DFT results

At the binary-encounter-Bethe (BEB) theory on Hartree-Fock orbitals with an ωB97M-V threshold level, gaseous SiH2MeCl (name: chloro(methyl)silane) (remark: not checked against measurements) shows a σ_max (total electron-impact ionization) of 9.74 Å² and an incident electron energy at maximum ionization cross section of 69 eV.
At the LAK + Boltzmann transport level, TiN/Mo(111) interface with a thin melt-quenched TiN layer on bcc Mo (surface cell of 155 Å², layer of 44 atoms/nm², ensemble average over 2 samples) (remark: the same calculation in r2SCAN missed its lab check; a learned potential made the layer; so thin a layer can crystallize, which makes the result depend on the cell; a lower electronic state was found but not used) shows a complement of the specularity parameter, 1 - p (0 for specular scattering) of 0.776 and a (ρ − ρ_bulk)·d per surface of a thick film of 9.23 μΩ cm nm.
According to r²SCAN+rVV10//rev-vdW-DF2, the reaction cyclo[CH(CH(CH3)2)CH2CH2CH(CH3)CH2CH2]* → cyclo[C(CH(CH3)2)CH2CH2CH(CH3)CH2CH2]* + H* on Ru(0001) (remark: not checked against measurements) has an energy change of the surface reaction, each species adsorbed on its own of 0.04 eV.
According to DFT-HSE06, monoclinic (P21/c) ZrO2 with La on 6.25% of the cation sites and Ta on 6.25% of the cation sites (stress-free, one quasi-random Zr28La2Ta2O64 cell) has an average clamped static dielectric constant of 21.0, a lowest principal static κ at fixed strain of 17.3, an intermediate principal value of the clamped static dielectric tensor of 21.8 and a maximum principal value of the clamped static dielectric tensor (constant strain) of 23.9.
According to ωB97M-V//ωB97X-D3(BJ), the gas-phase dissociation GaMeCl2⁻ → GaCl2 + CH3⁻ (remark: not checked against measurements) has a fragmentation energy at 0 K of 4.29 eV.
At the rev-vdW-DF2 level, a 2-atom Ru cluster on bare monoclinic HfO2(-111) (lowest form found, unreacted with the surface) (remark: the same calculation in r2SCAN+rVV10 missed its lab check; rests on an intact structure that is metastable against reacting with the surface) shows a per-atom dissociation energy of the supported cluster into isolated adatoms of 0.80 eV and a ΔE for detaching one adatom to infinite separation on the surface of 1.59 eV.
At the DFT-r2SCAN level, hydrogen displaced off-center from the ruthenium lattice site in ruthenium aluminide in Pm-3m, cubic shows a ΔV_rel, 216-site supercell of -0.5 Å³, a shortest defect–Ru distance of 1.64 angstrom, a H defect-atom offset from the site center, Δr of 1.30 angstrom and a Bader charge of the H defect atom of -0.46 e.
According to r²SCAN+rVV10, ZrO2:Ti (Pca2₁, Ti on 6.25% of cation sites) ((111) thin film, in-plane biaxial strain 0%, one Zr30Ti2O64 quasirandom supercell, homogeneous ferroelectric switching along the Pbcm path in which O²⁻ penetrates the cation planes) (remark: not checked against measurements) has a ferroelectric switching energy barrier of 121.0 meV per formula unit, an energy difference between the reversed and initial states at fixed dopant positions of 0.1 meV per formula unit, a spontaneous polarisation along c, taken as half the switched charge of 68.3 μC/cm2 and an out-of-plane component of the spontaneous polarization (P_s) of 39.9 μC/cm2.
At the DFT-r2SCAN level, Ag_Si in beta-silicon nitride in P63/m, hexagonal (lowest formation energy configuration for each q) (remark: the supercell may bias an open shell's anisotropy; not checked against measurements) shows a linear strain dependence of the formation energy under in-plane biaxial tension on (001), defect charge -1, Fermi level pinned at the valence band edge of -238 meV/%, a strain derivative of the defect formation energy for uniaxial stress along [100] (tensile strain positive), charge state -1, E_F at the VBM, minimum over defect orientations of -104 meV/% and a strain coefficient of the formation energy (tension positive) for uniaxial loading along [100] with free lateral relaxation, most positive over orientations, charge -1, Fermi level at E_V of -17 meV/%.
At the DFT-PBEsol level, Pt_i in PtAl intermetallic in P213, cubic (remark: the same calculation in r2SCAN missed its lab check on diffusion in compounds) shows a migration barrier of 0.90 eV and a diffusion activation energy Q, E_f + E_m, stoichiometric composition at 300 °C of 5.05 eV.
At the PBEsol (partly with r²SCAN force constants) + T-matrix and Boltzmann transport level, Co on Si's site in 4H-SiC in P63mc (4H polytype, hexagonal (h) Si site, charge -2, 3 unpaired electrons, no free-carrier scattering, averaged over directions) (remark: the same calculation in r2SCAN missed its lab check on dopants that give free carriers; the defect's scattering is probably a little low; leaves out scattering by the defect's spin or reorientation; from a small supercell, whose images affect the defect strongly) shows a defect concentration n_d that lowers κ_L by 10% at 300 K of 3.5e+18 cm⁻³ and a defect concentration n_d that lowers κ_L by 50% at 300 K of 8e+19 cm⁻³.
According to DFT-r2SCAN, an O atom (bonded to 1 In and 3 Zn; 3.15 Å from the defect) at interstitial H (charge -1; as H on metal; nearest metals Zn at 1.7 Å, Zn at 1.7 Å, In at 2.6 Å, Zn at 2.8 Å and Zn at 3.0 Å) in indium zinc oxide (amorphous, 1 In per 3 Zn) (remark: such values missed their lab check; a learned potential made the glass; usually not the lowest form at this charge; includes a lasting rearrangement of the glass) has a C_Q(¹⁷O) of -1.95 MHz and a η (EFG) of 0.64.
According to detailed balance with unit sticking on r²SCAN+rVV10//rev-vdW-DF2, SiF2I2 adspecies on the Si termination of NbSi2(10-12) (remark: the same calculation in rev-vdW-DF2 missed its lab check on binding energies) has a log10 of the rate constant for desorption in s⁻¹ at 200 °C of 11.9, a log10 of the rate constant for desorption in s⁻¹ at 300 °C of 12.7 and a log10 of the rate constant for desorption in s⁻¹ at 400 °C of 13.2.
According to PBEsol + Boltzmann transport with a constant mean free path, LuNiAl2 intermetallic in Cmcm, orthorhombic (r2SCAN-relaxed structure, a < c < b) (remark: the same calculation in r2SCAN missed its lab check; a component's sign depends on the scattering that is assumed; so anisotropic that a polycrystal's value can lie far from the mean) has an ordinary Hall coefficient for B ∥ a and ω_cτ ≪ 1 at 295 K (R_H < 0 for electrons) of 1.75 ×10⁻¹⁰ m³/C, an ordinary low-field Hall coefficient R_H for B ∥ b at 295 K (negative for electrons) of 4.21 ×10⁻¹⁰ m³/C, an ordinary Hall resistivity per unit field ρ_H/B at 295 K for weak B along c (negative for electron-like conduction) of 2.60 ×10⁻¹⁰ m³/C and a direction-averaged initial slope dρ_H/dB of the ordinary Hall resistivity at 295 K (negative if electron-like) of 2.85 ×10⁻¹⁰ m³/C.
At the r²SCAN+rVV10//rev-vdW-DF2 level, the step with initial state CN* and final state C* + N* on Ir (211) (remark: the same calculation in rev-vdW-DF2 missed its lab check) shows an activation energy from the adsorbed reactant of 1.20 eV.
At the DFT-r2SCAN level, interstitial H at the metastable form of the coincidence interface of Al-terminated θ-CuAl2(001) with N-terminated WC-type TaN(0001) (most stable interstitial site, one solute atom per 1.08 nm², matched at 3:15 surface cells, rotated by 15°, TaN strained by 0.1% and -3.7%) (remark: not checked against measurements; an idealized interface, with no sites tried inside the TaN; the clean interface may be only metastable; a lower structure may exist) shows an E_seg relative to a bulk CuAl2 interstitial site (negative = bound) of -0.50 eV.